crystal & system & method & remark & log10 of net reaction events per site per second at 250 °C, disregarding competing reactions & log10 of net reaction events per site per second at 400 °C, disregarding competing reactions & log10 of net reaction events per site per second at 550 °C, disregarding competing reactions \\
\hline
methylated amorphous SiO$_{2}$ with 2.8 Si-CH$_{3}$/nm² and 1.4 OH/nm² (model of SiOCH) & reaction [C4H9O3P]H* + MoO2Cl2 → [C4H9O3P]MoO2Cl* + HCl at a full inhibitor layer of butylphosphonic acid (bound by BuPO3H2 + OH* → PC4H10O3* + H2O; 0.7 per nm²), lateral cell area 1.45 nm², under 10 Pa of gas & transition-state theory on rev-vdW-DF2//r2SCAN+rVV10 & not checked against measurements; from a constrained structure, not a true saddle; one patch of a glass that a learned potential made; the constraint may raise the top; the slab may have a lower form; with estimated vibrations & 1.8 & 1.3 & 1.1 \\